Calculated properties

Calculations on V substituting for Ca in Ca2SnO4 (space group Pbam) (1 in 8) with r2SCANh yield a calculated largest spacing between adjacent energy levels near the Fermi level of 2.709 eV, a calculated E_LUMO − E_HOMO of 1.353 eV, a cell spin magnetic moment of 3 Bohr magnetons and a largest local magnetic moment (spin contribution) of 2.413 Bohr magnetons. When undoped Ca2SnO4 (Pbam) is measured, the band gap is 5.05 eV.
Calculations on a neutral Li-on-Nb antisite in Li3NbO4 (space group Pmn21) (32-atom cell) with DFT-PBEsol yield a calculated largest spacing between adjacent energy levels near the Fermi level of 3.352 eV and a calculated E_LUMO − E_HOMO of 0.000 eV.
With DFT-HSE06, we obtain for monoclinic InVO4 (space group C2/m, monoclinic) a calculated largest spacing between adjacent energy levels near the Fermi level of 4.675 eV and a calculated E_LUMO − E_HOMO of 4.675 eV.
With PBEsol0, we obtain for a neutral Cs vacancy in Cs2AuBi (space group Cmcm) (32-atom cell) a calculated largest spacing between adjacent energy levels near the Fermi level of 1.188 eV, a cell spin magnetic moment of 1 Bohr magnetons and a largest local magnetic moment (spin contribution) of 0.129 Bohr magnetons.